Calculated properties

Ba₂ZnGa₂ [C2/m]; r2SCAN meta-GGA; shortest Ga–Ga distance 2.46 angstrom; distance between the nearest zinc and gallium atoms 2.63 angstrom; distance between the nearest barium and zinc atoms 3.32 angstrom; distance between the nearest barium and gallium atoms 3.34 angstrom
K₂CrCl₅·H₂O [Pnma]; r2SCAN+U; effective mass of holes in the a direction 4.5 m_0; hole effective mass along c 4.5 m_0; hole effective mass along the b axis 42 m_0
Cs3Tl2NpCl9 [P-3m1]; r2SCAN+U; formation energy -1.94 eV per atom
Mg₃Fe₂O₅ [P1̄]; r2SCAN+SOC; orbital moment μL of Fe for spins parallel to [0.47 1 0.24] 0.054 μB; orbital moment μL of Fe for spins parallel to [1 −0.47 −0.27] 0.051 μB